Computed values

tetragonal BaLa2O5Zn [No. 140]
functional: SevenNet-l3i5 (machine-learned potential)
formation enthalpy: -2.8 eV/atom

trigonal N2SeTi2 [No. 164]
functional: AM05
average volume per atom: 13 Å³/atom

trigonal AgScTe2 [No. 164]
functional: r2SCAN
average volume per atom: 27 Å³/atom

cubic AlPdRhZr [No. 216]
functional: mBEEF
average volume per atom: 16 Å³/atom